{"compound": "rhombohedral LiLa2FeO6", "space_group": "R-3, No. 148", "system": "-1.5% [0001] uniaxial strain", "method": "HISS", "remark": "not the ground state", "magnetic moment per atom [Bohr magnetons per atom]": 0.30}
{"compound": "tetragonal CoPt6In", "space_group": "P4/mmm, No. 123", "system": "under biaxial strain of +1% in the (001) plane, other dimensions fixed", "method": "DFT (PBEsol)", "remark": "not the ground state", "magnetic moment per atom [Bohr magnetons per atom]": 0.41}